Simulation summary

Formula & Symmetry & Theory & Shear modulus [GPa] & Modulus of elasticity in tension [GPa] & observed \\
\hline
trigonal Al2 Cs2 O7 Sb2 & P-3m1 & r2SCAN & 24 & 62 & - \\
monoclinic Hf2 O1 Zr1 & Cc & r2SCAN & 77 & 198 & - \\
tetragonal Ni1 Rh3 Zn4 & P4/mmm & r2SCAN & 80 & 211 & - \\
Hf2P & I4/mcm & r2SCAN & 106 & 259 & - \\
hexagonal InGaO$_{3}$ & - & r2SCAN & 83.1 & 219 & - \\
trigonal Cs1 K2 O6 Pr1 Sb2 & P-3 & r2SCAN+rVV10 & 22.7 & 56.3 & - \\
hexagonal LaP$_{3}$O$_{9}$·3H$_{2}$O & P-6 & r2SCAN+rVV10 & 28 & 70 & - \\
antiperovskite Sr$_{3}$SnO & Pm-3m & r2SCAN+rVV10 & 41.6 & 98 & - \\
pyrochlore Sc$_{2}$Ge$_{2}$O$_{7}$ & - & r2SCAN & 136.8 & 344 & - \\
tetragonal Cu2 O2 Sr1 & I4$_{1}$/amd & PBEsol & 29 & 78 & - \\
rhombohedral Mn3 O24 P6 W1 & R3 & r2SCAN+U & 57 & 136 & - \\
B20-type MnGe & - & r2SCAN & 58 & 138 & - \\
HfMn6Sn6 & P6/mmm & r2SCAN & 52 & 123 & - \\
rhombohedral H3 I1 O1 & R3m & r2SCAN+rVV10 & 5 & 14 & - \\
wurtzite HgS & P6$_{3}$mc & r2SCAN+rVV10 & 13 & 37 & - \\
tetragonal ordered MgTe$_{0.8}$Se$_{0.2}$ & I4/mmm & r2SCAN & 35 & 85 & - \\
rhombohedral F8 Li2 Mn3 & R-3m & r2SCAN+U & 22 & 59 & - \\
MgAl2Te2S2 & R-3m & r2SCAN+rVV10 & 19 & 48 & - \\
Sc2Ni3Ge4 & Cmce & r2SCAN & 64 & 165 & - \\
LiPdGa2 & Fm-3m & r2SCAN+rVV10 & 36 & 97 & - \\
triclinic As6 Fe7 O24 & P-1 & r2SCAN+U & 47 & 122 & - \\
monoclinic ordered Ga$_{0.125}$Al$_{0.875}$N & Cm & r2SCAN & 129.9 & 323 & - \\
triclinic C4 F12 P2 & P-1 & r2SCAN+rVV10 & 6 & 15 & - \\
monoclinic ordered ZrSe$_{1.5}$S$_{1.5}$ & Pm & r2SCAN+rVV10 & 21 & 53 & - \\
tetragonal ordered Ba$_{0.5}$Ca$_{0.5}$Te$_{2}$ & P4/nbm & r2SCAN & 20 & 51 & - \\
cubic C1 Si7 & P-43m & r2SCAN & 82 & 198 & - \\
YPd2In & Fm-3m & r2SCAN+rVV10 & 36.6 & 99.6 & - \\
orthorhombic Mn1 S2 Sc2 Se2 & Imma & r2SCAN & 26 & 70 & - \\
tetragonal Co1 Fe4 V1 & P4/mmm & r2SCAN & 95 & 240 & - \\
Li2InBi & Fm-3m & r2SCAN+rVV10 & 24 & 58 & - \\
NaCl-type GaP & - & r2SCAN & 37 & 100 & GaP (zincblende, F-43m): shear modulus = 58 GPa (isotropic polycrystal average), Young's modulus = 142.9 GPa (isotropic polycrystal average) \\
tetragonal Ba2 Co1 Ge2 O7 & P-42$_{1}$m & r2SCAN+U & 34 & 89 & - \\